First-principles data

Q: What does LDA on PBEsol geometries give for randomly distributed substitutional P on Si sites in molybdenum disilicide (I4/mmm) (5.8 defects per 100 lattice sites, i.e. 9% of the Si sublattice)?
A: The Fermi-level DOS per atom is 0.18 states/(eV atom).

Q: What does transition-state theory on r²SCAN+rVV10 give for the reaction [C4H9S]* + SiH2I2 → I* + [C4H9S]SiH2I* at a full inhibitor layer of butanethiol (bound by BuSH → C4H9S* + ½ H2; 6.1 per nm²) on bare Cu(111) (1.48 nm² cell, gas at 10 Pa) (remark: not checked against measurements; a higher saddle may lie on the way; an inhibitor lifts off the surface, over an unknown barrier; from a constrained structure, not a true saddle; includes a rearrangement of the surface; the top may be a constrained point on the way into the layer; with estimated vibrations)?
A: The base-10 logarithm of the Arrhenius A factor for reaction from the adsorbed precursor state in s⁻¹ at 400 °C is 14.2 and the log10 k_fwd (k_fwd in s⁻¹, adsorbed reactant) at 400 °C is -6.5.

Q: What does harmonic transition-state theory on optB88-vdW//rev-vdW-DF2 give for CH3N(CH2)CHCN(CH2)CH3* ⟶ CH3N(CH2)CCHN(CH2)CH2* + H* at the Ni-terminated (100) facet of δ-phase Ni2Si (lattice constants b < a < c) (remark: the same calculation in rev-vdW-DF2 missed its lab check on barriers; the barrier may be too low, as DFT didn't follow the whole path)?
A: The log10(k_f/s⁻¹) at 200 °C is 2.8, the log10(k_f/s⁻¹) at 300 °C is 4.4, the log10(k_f/s⁻¹) at 400 °C is 5.6 and the log10 of the reverse reaction rate per site in s⁻¹ at unit coverages and 300 °C is 7.1.

Q: What does ωB97X-D3(BJ) give for the transition state of the gas-phase oxidative addition MoCp(CO)(NO) + NH3 → MoH(NH2)Cp(CO)(NO) (singlet reaction channel)?
A: The length of the breaking N–H bond is 1.59 Å, the Mayer bond order of the breaking N–H bond is 0.30, the r(Mo–N) for the bond being formed is 2.16 Å, the BO_Mayer(Mo–N) of the forming bond is 0.65, the r(Mo–H) for the bond being formed is 1.71 Å and the BO_Mayer(Mo–H) of the forming bond is 0.51.

Q: What does LAK on r²SCAN geometries give for an In atom (neighbours O at 2.02, 2.06, 2.07 and 2.09 Å; nearest metal In at 3.19 Å; 2.45 Å from the defect) at an O vacancy (charge +1; the missing O was bonded to 2 In and 2 Ga; nearest metals Ga at 1.8 Å, Ga at 2.1 Å, In at 2.2 Å, In at 2.5 Å and Zn at 3.3 Å) in amorphous In-Ga-Zn oxide (In:Ga:Zn = 2:3:1) (remark: a learned potential made the glass; this form is never the stable one in HSE06)?
A: The local s spin magnetization inside the PAW sphere is 0.004 electrons, the on-site p spin magnetisation within the PAW radius is 0.007 electrons and the n_d↑ − n_d↓ in the atom's PAW sphere is 0.004 electrons.

Q: What does LDA on r²SCAN+rVV10 geometries give for the 180° domain wall on (010) in polar orthorhombic (Pca21) Hf0.917Y0.042Nb0.042O2 (with the tetragonal pattern kept and the polar layers in register, one random arrangement of 216 sites) (remark: not checked against measurements; the walls aren't all flat)?
A: The domain wall formation energy (DWE) is 415 mJ/m² and the mean barrier for the wall to move one step, held flat (with oxygen staying in its cation tetrahedron) is 96 mJ/m².

Q: What does HSE06 on r²SCAN geometries give for an O atom (bonded to 3 Ga; 2.57 Å from the defect) at an O vacancy holding two H (charge 0; as two H on metals; the missing O was bonded to 2 Ga and 1 Zn; nearest metals Ga at 1.9 Å, Ga at 2.0 Å, Zn at 2.2 Å, Ga at 3.1 Å and Ga at 3.2 Å) in amorphous In-Ga-Zn oxide (In:Ga:Zn = 1:3:2) (remark: such values missed their lab check; a learned potential made the glass)?
A: The ¹⁷O NMR quadrupolar coupling parameter C_Q is 5.66 MHz.

Task: estimate the rev-vdW-DF2 result for cyclo[CH(SiH2)CHCHCHCH]* → Cp(ads) + SiH2* on the Si-terminated (111) surface of CoSi2 (remark: not checked against measurements).
Answer: reaction energy relative to isolated adsorbed species, without coadsorbate interactions -0.15 eV

Task: estimate the r²SCAN+rVV10 result for polar orthorhombic (Pca21) HfO2 ((001)-oriented film, ε = -3% (biaxial), monodomain, x1 along the long cell axis, x3 along P referenced to fluorite) (remark: not checked against measurements).
Answer: effective piezoelectric coefficient d33,f of a clamped film along the film normal -1.11 pm/V

Task: estimate the r²SCAN+rVV10 result for Al_5 on clean TiN(100) (lowest-energy 3D or upright configuration).
Answer: closest Al···Al contact within the cluster 2.65 Å, distance to the nearest surface N atom 1.95 Å, Σq_Bader over the cluster atoms 1.57 e, Hirshfeld-partitioned net spin moment on the supported cluster 0.0 Bohr magnetons and E_adh, frozen free-cluster reference (positive = bound) 7.91 eV

Task: estimate the r²SCAN+rVV10 result for non-polar orthorhombic (Pbcn) ZrO2 with Sn on 37.5% of the cation sites (stress-free, one quasi-random Zr20Sn12O64 cell).
Answer: V per cation 36.34 Å³

Task: estimate the PBE0-D3(BJ)//ωB97X-D3(BJ) result for gaseous TiCpBr⁻ (quartet, anion of: bromo(cyclopentadienyl)titanium) (remark: the doublet is spin-contaminated, so the true gap may differ much; a ground state's spin is unsure).
Answer: ΔE_elec (doublet − quartet) 0.35 eV

Q: What does DFT (PBEsol) give for polar orthorhombic (Pca21) Hf0.5Zr0.5O2 with In on 12.5% of the cation sites and compensating vacancies on 3.12% of the O sites (stress-free, one quasi-random Hf14Zr14In4O62 cell)?
A: The mean static relative permittivity at constant strain is 27.4, the static dielectric tensor component ε_11 at fixed strain, with 1 along the long axis a is 20.9, the low-frequency dielectric constant along [010], clamped cell is 26.8 and the clamped static relative permittivity along the polar axis c is 34.5.

Task: estimate the rev-vdW-DF2 result for atomic iodine adsorbed as a layer on Si-terminated NbSi2(10-12) (A = 1.53 nm²) (remark: not checked against measurements; the surface itself rearranges; at best metastable in rev-vdW-DF2).
Answer: ΔE_f per adsorbate at 8.5 nm^-2 vs. I2(g), mean -1.07 eV

Task: estimate the ωB97M-V//r²SCAN+rVV10 result for B2H6 on unpassivated AlN(10-10) (undissociated, 1.08 molecules/nm²) (remark: not checked against measurements; at best metastable, as a reacted form is lower in r2SCAN+rVV10).
Answer: binding energy to the surface (negative if bound) -0.80 eV

Q: What does B2GP-PLYP-D3(BJ)//ωB97X-D3(BJ) give for gaseous CH2NHMe (name: methylaminomethyl radical)?
A: The first adiabatic ionization energy is 5.79 eV.